Relaxed structures from a DFT study of interstitial O near the interface of amorphous Al2O3 on amorphous InGa3Zn2O8

They can include metastable forms and reference structures, such as a clean host or a free molecule. Learned potentials proposed many of the starting structures, and made any amorphous part.

A periodic cell (Al104Ga60In20O317Zn40, charge +1, net moment 1 μB), relaxed in HSE06:
541
Lattice="11 11 0 -11 11 0 0 0 25.3497" pbc="T T T"
Ga -2.636 3.938 0.228
O -3.132 9.365 0.224
O 7.856 9.363 0.209
Ga -2.64 14.933 0.21
O 0.274 9.906 0.28
O 0.267 20.902 0.274
In 2.521 3.9 0.407
In 2.522 14.905 0.41
O -5.391 7.2 0.718
O 5.588 7.203 0.651
Zn -3.447 11.309 0.697
Zn 7.512 11.298 0.685
Zn -7.422 11.678 0.669
Zn 3.579 11.692 0.672
Ga -1.416 9.084 0.926
Ga -5.465 16.246 0.928
Ga 5.535 16.243 0.946
Ga -1.426 20.084 0.918
Ga 3.452 7.344 0.962
Ga 3.433 18.341 0.982
O -2.045 5.493 1.138
O 3.682 5.472 1.107
O -2.055 16.49 1.117
O 3.68 16.473 1.119
In -0.016 6.194 1.227
O 1.523 7.722 1.161
O -5.205 14.19 1.19
O 5.783 14.184 1.2
In -0.028 17.192 1.223
O 1.505 18.719 1.171
O -2.02 2.861 1.6
O -2.028 13.853 1.587
O 0.338 0.991 1.738
Zn -0.072 2.878 1.662
O -7.726 10.124 1.748
O 3.285 10.124 1.736
O 0.34 12 1.739
O -8.031 13.302 1.665
O 2.966 13.311 1.673
Zn -0.077 13.885 1.658
Zn -9.57 9.697 1.884
Zn 1.443 9.695 1.883
O -2.015 10.541 2.142
O 8.977 10.539 2.13
O -4.711 11.347 2.182
O 6.276 11.353 2.192
O 0.756 4.483 2.324
O -1.117 7.799 2.325
O 0.741 15.487 2.333
O -1.127 18.795 2.316
Ga -4.95 13.09 2.598
Ga 6.048 13.099 2.615
O 3.945 7.825 2.734
Zn -2.701 17.409 2.74
O -5.008 5.515 2.778
Zn -2.691 6.414 2.762
O -7.072 7.821 2.751
O -5.01 16.528 2.756
O -3.747 8.001 3.097
O 7.25 8.006 3.068
Ga -0.706 11.383 3.134
Ga 10.281 11.382 3.133
Zn -2.319 3.674 3.279
Ga -5.385 7.293 3.304
Ga 5.62 7.298 3.312
Zn -2.321 14.654 3.27
Ga 3.863 9.887 3.443
Ga -8.173 13.01 3.447
Ga -7.152 9.88 3.456
In -3.708 10.007 3.467
In 7.294 10.009 3.459
Ga 2.83 13.025 3.456
O 0.385 9.843 3.592
O 0.37 20.84 3.59
O -6.343 13.536 3.836
O 0.966 6.738 3.865
O -3.725 13.427 3.943
O 7.283 13.445 3.94
O 4.656 13.549 3.857
Zn -6.217 15.569 3.871
Zn 4.784 15.585 3.91
O 0.95 17.737 3.892
Ga -0.275 8.083 3.955
Ga -0.293 19.081 3.951
Ga 1.274 4.832 4.056
O -8.137 11.355 4.146
O 2.883 11.361 4.134
Ga 1.263 15.826 4.067
O -0.991 1.839 4.281
O -2.301 5.243 4.302
Zn 2.819 7.142 4.266
O -0.993 12.834 4.281
O -2.307 16.233 4.27
Zn 2.806 18.137 4.292
O -5.577 9.752 4.378
O 5.43 9.753 4.378
O 1.768 2.966 4.557
O 3.12 5.216 4.643
O 1.758 13.959 4.572
O 3.104 16.212 4.658
O -2.363 10.658 4.95
O 8.629 10.674 4.936
O -8.035 8.914 5.018
O 2.973 8.913 5.006
O -5.852 7.208 5.137
O 5.155 7.217 5.134
Zn -9.404 10.316 5.118
Zn 1.618 10.332 5.109
Ga -2.681 12.502 5.213
Ga 8.312 12.518 5.212
Ga -5.492 13.442 5.529
O -0.924 8.025 5.642
Ga 5.484 13.457 5.558
O -5.089 15.255 5.588
O 5.91 15.261 5.622
O -0.966 19.029 5.63
Zn -0.294 2.935 5.844
O 0.542 4.717 5.799
O 0.533 15.707 5.812
Ga 4.63 8.846 5.947
Zn -0.293 13.923 5.861
Ga -6.375 8.836 5.954
O -4.342 12.143 6.116
O 6.648 12.16 6.11
In -3.18 4.978 6.203
In -3.191 15.973 6.165
Zn 4.819 5.847 6.385
Zn 4.819 16.867 6.425
O -2.239 2.866 6.493
In 2.465 3.862 6.478
O -2.237 13.85 6.492
In 2.452 14.879 6.503
Zn -0.228 6.338 6.596
Zn -0.235 17.348 6.575
In -1.864 9.56 6.704
In 9.125 9.571 6.692
O 0.649 10.297 6.725
O -6.928 13.44 6.705
O 4.047 13.441 6.732
O 0.593 21.286 6.716
O -6.428 10.415 6.985
O 4.558 10.425 6.983
O -3.871 9.154 7.244
O 7.107 9.17 7.221
O 0.985 2.509 7.422
Ga -4.662 10.797 7.38
Ga 6.328 10.819 7.369
O -1.817 16.732 7.405
O -1.793 5.716 7.465
O 1.334 7.059 7.533
O 0.977 13.501 7.452
O 1.308 18.086 7.505
O -4.676 17 7.624
O 3.641 5.079 7.715
O -4.668 5.988 7.655
Zn -9.495 11.627 7.735
Zn 1.528 11.644 7.747
O 3.626 16.096 7.736
O -6.748 8.021 7.772
O 4.251 8.029 7.765
Ga 0.897 8.766 7.811
Ga 0.84 19.771 7.839
O 8.855 11.277 8.029
O -2.113 11.255 8.075
Ga -6.537 12.897 8.406
Ga 4.444 12.914 8.438
O -0.855 8.856 8.478
In -2.937 13.208 8.479
In 8.057 13.219 8.48
O -0.91 19.924 8.548
Zn 2.923 6.702 8.657
In 6.211 7.814 8.744
Ga -7.107 9.751 8.654
Ga 3.892 9.763 8.656
O -4.854 12.154 8.692
O 6.128 12.164 8.69
Zn 2.874 17.708 8.691
In -4.786 7.799 8.78
O -7.834 11.714 8.832
O 3.16 11.71 8.869
Ga -5.519 15.812 8.906
O 2.095 9.439 8.988
O -8.921 9.468 8.952
Ga 5.474 15.816 8.955
O -3.85 3.981 9.096
O -3.834 14.996 9.055
Ga 0.389 2.741 9.185
Zn -2.191 5.139 9.24
Ga 0.405 13.738 9.231
Zn -2.128 16.105 9.168
O -1.32 3.221 9.541
O -1.319 14.205 9.525
O 0.307 0.856 9.584
O -5.48 9.681 9.618
O 5.501 9.684 9.627
O -6.486 14.283 9.609
O 4.494 14.287 9.646
Ga 9.648 10.892 9.701
O 0.295 11.863 9.69
Ga -1.374 10.942 9.778
O 1.61 3.938 9.889
O -3.148 7.233 9.945
Ga -1.444 7.889 9.917
O 1.632 14.936 9.896
O -6.08 6.286 9.971
O 4.94 6.25 9.966
O -3.214 18.305 9.989
Ga -1.482 18.905 10.023
O -0.812 17.232 10.169
Zn -9.024 11.048 10.325
O -0.808 6.236 10.352
Zn 1.962 11.028 10.361
Zn 6.309 11.25 10.544
O 8.256 11.988 10.511
Zn -4.675 11.241 10.558
O -2.75 12.009 10.556
O 2.197 17.891 10.675
Ga 3.135 3.33 10.803
O 2.333 6.864 10.789
Ga 3.114 14.332 10.861
O -1.19 9.469 10.974
O -1.172 20.5 11.01
In 0.791 5.356 11.239
In 0.737 16.421 11.19
O -7.949 9.826 11.325
O 3.009 9.819 11.4
O -8.471 12.734 11.486
O 2.471 12.73 11.544
Zn -3.569 17.087 11.525
In -1.832 2.534 11.645
Zn -3.156 6.299 11.737
Ga 4.206 6.414 11.683
In -1.834 13.604 11.674
Ga 4.451 17.345 11.759
Ga 2.293 19.301 11.891
Ga 2.211 8.339 12.012
O -0.011 3.39 12.131
O -2.738 4.432 12.144
O 3.524 4.641 12.051
O -5.624 12.033 12.068
O 5.374 12.036 12.075
O -0.072 14.635 12.076
O -2.928 15.387 12.097
O 3.651 15.626 12.072
O -4.903 6.868 12.432
O 5.927 6.99 12.356
O -0.474 0.716 12.469
Zn -7.254 11.147 12.543
Zn 3.713 11.188 12.57
O -2.125 18.239 12.563
Ga 1.147 1.547 12.728
Ga -1.159 9.102 12.818
O -0.679 12.084 12.803
Ga 1.105 12.509 12.836
Ga -0.595 20.867 12.777
O -2.507 7.847 12.939
O -7.437 7.484 12.983
O 0.598 8.281 12.994
O 0.744 19.502 13.014
O 3.469 7.497 13.101
O -2.633 19.297 13.122
O 0.611 5.578 13.306
O 0.671 16.728 13.279
Ga -4.784 12.87 13.428
Ga -4.259 8.228 13.544
Ga 6.398 8.299 13.544
O -8.96 11.065 13.522
Ga 6.285 12.776 13.454
O 1.999 11.044 13.57
O 8.172 12.886 13.579
O -2.943 13.114 13.629
O 6.13 14.595 13.712
O -5.002 14.671 13.738
Al -3.137 4.169 13.832
Zn 4.144 4.18 13.782
O -4.438 10.02 13.795
Al -3.174 15.119 13.831
Al 0.153 15.128 13.832
Zn 4.241 15.119 13.8
Al 0.125 3.993 13.895
O 6.375 10.078 13.863
O 1.361 13.829 14.022
O 1.31 2.694 14.086
Al 0.722 18.157 14.249
Al 0.673 7.012 14.276
O -1.291 10.041 14.387
O 9.764 10.158 14.51
O -1.505 3.949 14.623
Ga -1.551 11.969 14.559
O -1.474 15.088 14.582
O -3.481 5.649 14.806
Al -7.223 7.513 14.818
Ga 9.307 11.95 14.834
O -3.517 16.656 14.779
Al 3.685 7.494 14.948
O 4.238 16.716 15.013
O 4.186 5.699 15.071
O -5.199 7.628 15.119
O -7.56 9.308 15.109
O -5.465 12.359 15.127
O 5.729 7.619 15.156
O 3.367 9.295 15.194
Al -8.921 10.471 15.153
Al 2.034 10.485 15.223
O 5.515 12.392 15.161
O 2.117 17.842 15.245
O 2.038 6.764 15.302
O -0.694 7.284 15.316
Al -4.505 10.839 15.324
O -0.675 18.318 15.281
Al 6.368 10.842 15.427
O 3.299 3.418 15.512
O 3.33 14.456 15.506
Al -5.103 5.822 15.657
Al -5.128 16.801 15.658
Al -2.222 17.511 15.738
Al 1.521 2.495 15.846
O 0.805 4.262 15.841
Al -2.247 6.526 15.809
O -0.447 12.945 15.845
Al 1.487 13.546 15.805
O 0.846 15.33 15.844
Al 2.547 16.16 15.834
O -0.482 1.889 15.95
Al 2.52 5.101 15.874
Al -1.039 9.02 15.867
O -2.909 11.376 15.908
O 7.967 11.343 16.035
Al -1.005 20.007 15.95
O 0.749 20.625 16.022
O -2.696 8.267 16.121
O 0.649 9.688 16.071
O -8.672 11.943 16.076
O 2.309 11.997 16.068
O -2.699 19.242 16.108
Al -6.177 13.704 16.17
Al 4.803 13.725 16.216
Al -1.154 3.566 16.424
Al -1.157 14.59 16.365
O -5.218 9.818 16.545
O -5.153 15.14 16.505
O 5.853 15.155 16.506
O 5.717 9.768 16.615
Al -4.366 8.243 16.764
Al 6.653 8.23 16.793
Al -6.877 9.351 16.76
O -1.959 5.172 16.949
Al 4.058 9.322 16.863
O -2.851 13.887 16.945
O -1.97 16.203 16.928
O -6.877 7.637 17.029
O 4.01 7.596 17.023
O 8.14 13.856 17.008
O -4.208 6.396 17.178
O -4.263 17.392 17.192
Al -3.626 4.414 17.391
Al -3.626 15.43 17.374
Al -2.958 12.223 17.47
O 2.597 5.264 17.617
Al 7.981 12.212 17.592
O 2.647 16.317 17.585
O -8.036 10.193 17.656
O 2.87 10.22 17.653
O -6.612 12.954 17.666
O 4.368 12.961 17.7
O 1.619 2.573 17.772
Al 1.129 9.638 17.818
O 1.608 13.608 17.771
Al 1.218 20.623 17.762
Al -8.23 12.023 17.925
Al 2.725 12.052 17.932
O -0.72 20.132 18.083
O -0.586 3.485 18.222
Al 2.856 6.933 18.163
O -0.723 9.141 18.213
O -0.612 14.5 18.181
Al 2.941 17.977 18.152
O 1.486 18.963 18.239
O 1.444 7.963 18.25
O -4.378 11.63 18.338
Al 1.285 15.361 18.344
Al 1.247 4.325 18.397
O 6.571 11.599 18.413
Al 0.012 1.804 18.531
O -4.078 8.541 18.492
O 6.93 8.525 18.526
O 9.453 11.834 18.488
O -1.564 11.855 18.489
Al -0.008 12.846 18.549
O 0.2 5.742 18.636
O -10.014 11.215 18.572
O 0.949 11.259 18.599
O 0.21 16.747 18.584
Al -1.457 5.072 18.986
Al -3.673 6.844 18.958
Al -0.188 7.459 18.997
Al -1.442 16.075 18.954
Al -3.661 17.823 18.966
Al -0.156 18.448 18.96
O -3.412 4.78 19.105
O -1.932 6.866 19.094
O -3.407 15.802 19.091
O -1.912 17.877 19.089
Al -5.777 12.564 19.212
Al 9.57 10.266 19.335
Al 5.188 12.531 19.252
Al -4.539 10.075 19.401
Al -1.463 10.3 19.376
Al 6.434 9.994 19.538
O -6.193 9.363 19.647
O 4.71 9.361 19.56
O -7.52 11.945 19.67
O 3.439 11.94 19.688
O 3.525 6.772 19.766
O 3.548 17.801 19.776
O 1.964 4.243 20.097
O -4.963 6.434 20.101
O 6.031 6.44 20.112
O -4.949 13.915 20.134
O 1.977 15.271 20.07
O 0.572 1.902 20.24
O -2.96 10.109 20.237
O 8.09 10.179 20.228
O 6.04 13.893 20.156
O 0.548 12.943 20.258
Al -9.907 11.155 20.468
Al 1.054 11.194 20.491
Al -4.785 15.698 20.538
Al 6.219 15.69 20.544
Al -6.006 7.841 20.634
Al 4.945 7.84 20.559
O -8.796 9.751 20.596
O 2.134 9.753 20.593
O -5.212 11.471 20.625
O -1.14 4.706 20.702
O 0.245 7.5 20.714
Al -7.123 10.483 20.678
Al 3.819 10.456 20.677
O 5.742 11.443 20.676
O -1.125 15.71 20.674
O 0.281 18.502 20.676
Al 3.02 5.492 20.845
O -0.499 10.387 20.808
Al 3.033 16.511 20.834
O -0.441 21.314 20.759
Al 1.399 14.06 21.25
Al 1.391 3.02 21.264
O 4.445 4.587 21.395
O 6.34 8.754 21.357
O 4.452 15.603 21.402
Al 1.785 8.168 21.538
Al -4.341 12.815 21.483
Al 6.653 12.795 21.5
Al 0.134 16.835 21.538
Al 1.818 19.159 21.533
Al 0.126 5.824 21.561
O -4.659 8.597 21.593
O 3.677 8.238 21.841
O 1.886 6.271 21.938
O -7.318 8.201 21.882
Al -3.304 9.579 21.895
Al 7.722 9.632 21.872
O 1.889 17.265 21.933
O -3.742 4.884 22.045
O -2.666 13.351 21.968
O 8.327 13.362 21.971
O -3.73 15.878 22.026
Al -2.044 15.217 22.137
Al -2.064 4.213 22.156
O -9.906 11.42 22.263
O 1.081 11.438 22.284
O -8.23 13.44 22.264
O 2.764 13.467 22.263
O 0.51 3.991 22.402
O 0.503 15.009 22.395
O -6.998 10.932 22.484
O 3.961 10.931 22.489
Al -0.297 10.203 22.607
Al -0.28 21.193 22.58
O -1.819 9.063 22.723
Al -6.785 14.376 22.663
Al 4.218 14.39 22.67
O -1.818 20.075 22.704
O -1.136 6.024 22.799
O -3.812 11.112 22.844
O 7.195 11.136 22.834
O -5.295 13.448 22.845
O -1.135 17.045 22.762
O 5.696 13.438 22.858
O 0.898 8.854 23.042
Al -8.434 11.814 23.044
O 0.901 19.842 23.032
Al 2.552 11.843 23.05
O 5.096 6.438 23.341
O -5.924 6.405 23.441
Al 4.279 7.938 23.446
Al -4.351 16.777 23.424
Al -4.355 5.782 23.451
Al -6.709 7.927 23.483
Al -5.538 10.817 23.52
Al 5.449 10.844 23.487
Al -2.478 12.376 23.46
Al 8.541 12.406 23.472
Al -1.669 18.49 23.531
Al -1.676 7.481 23.552
O -1.683 3.738 23.941
O -0.985 11.487 23.885
O 10.029 11.492 23.864
O -1.682 14.772 23.93
O -3.348 7.123 24.035
O 5.495 9.156 24.04
O -3.352 18.138 23.983
Al 0.082 3.97 24.07
O -5.534 9.156 24.136
Al 0.083 14.978 24.065
O -6.89 14.492 24.419
O 4.108 14.483 24.427
O -8.039 8.044 24.635
O 2.969 8.048 24.615
O -8.858 11.545 24.692
O 2.141 11.567 24.702
O -4.303 4.599 24.837
Al 1.129 8.409 24.777
Al -5.242 13.588 24.766
Al 5.759 13.586 24.778
O -4.311 15.61 24.817
Al 1.125 19.404 24.776
O -5.838 11.866 24.901
O 5.171 11.852 24.905
O -3.425 12.917 24.861
O 7.574 12.912 24.872
O 0.967 5.154 25.005
O -0.655 7.715 24.987
Al 6.646 8.208 25.015
O 0.969 16.158 25.006
O -0.665 18.716 24.976
O 0.564 2.598 25.07
Al -4.35 8.202 25.061
O 0.552 13.605 25.068
Al 0.436 0.756 25.222
Al 0.434 11.764 25.227
